DFT results

| Formula | Case | Theory | Remark | Core-level C 1s binding-energy shift (relative to C bonded to 3 F and C in gaseous Hhfac, 1.32, 1.34, 1.35 and 1.54 Å from its heavy neighbours) [eV] |
|---|---|---|---|---|
| TMS-functionalized α-cristobalite SiO<sub>2</sub>(101) with 2.4 O-TMS and 2.4 OH per nm² | C atom (in C5H2F6O2; bonded to 3 F and C; one of 2 alike) of reacted hexafluoroacetylacetone (enol) (turned into C6H5F6O2 (with CH3 from the slab, on Si)), surface concentration Γ = 0.61 nm⁻² | HSE06 ΔSCF on r2SCAN+rVV10 geometries | not checked against measurements; one of several forms of this termination; other products may be lower | -1.56 |